First-principles data

HSE06+D3(BJ) run on MgBiSbF8 (Cm) (remark: doubtful: the cell and its end members may not have kept one structure) finished: ΔE_mix vs. C2/m MgSb2F8 and C2/m MgBi2F8 = 9.129 meV atom⁻¹